DFT results

Calculations on trigonal intermetallic CoPdAg2In [P3m1, #156] ((0001)-plane biaxial strain: +2.4%) with r2SCAN+rVV10 yield a magnetic moment of 0.42 μ_B/atom.

Calculations on LuO2 [P-1] with PET-OMAD-S (machine-learned potential) yield a mean atomic volume of 12.6 A^3/atom.

With DFT (r2SCAN), we obtain for cubic intermetallic ZrCuGa [F-43m, #216] a formation enthalpy of -0.45 eV per atom.

Calculations on tetragonal magnesium zinc oxide Mg5ZnO6 [P4/mmm, #123] (pressure: 4.5 GPa) with DFT (r2SCAN) yield a unit-cell parameter a of 2.953 Å, a lattice parameter c of 12.53 Å, a density ρ of 4.300 g/cm^3, a ⟨d_NN⟩ of 2.078 Å, a shortest Zn nearest-neighbour distance of 2.088 Å and a distance from Zn to its farthest first-shell neighbor of 2.122 Å.